formula  space group  system  theory  minimum C–Se interatomic distance in charge state +2 [Å]  C dopant offset from the lattice site at q = +2 [Å]  minimum C–Se interatomic distance in charge state +1 [Å]  C dopant offset from the lattice site at q = +1 [Å]  minimum C–Zn interatomic distance in charge state 0 [Å]  C dopant offset from the lattice site at q = 0 [Å]
MgZn7Se8  F-43m  C on Se's site, an ordered alloy, on the 16e site with 3 Zn + 1 Mg neighbours at a mean 2.47 Å  DD-RSH-CAM  1.84  1.33  1.97  1.24  2.07  0.15